Calculated properties

When a Cl atom (bonded to Zn; accepting an H bond from O; one of 2 alike) of intact adsorbed ZnCl2 on hydroxylated α-Al2O3(0001) surface with 15.3 bridging OH groups per nm² (surface coverage 0.73 nm⁻²) is calculated with r²SCAN+rVV10, the bond length d(Cl-Zn) is 2.19 angstrom, the H-bond distance as acceptor, measured to the H on the donor O is 2.16 angstrom and the height z (z = 0 at the top heavy atom of the adsorbate-free surface) is 2.8 angstrom.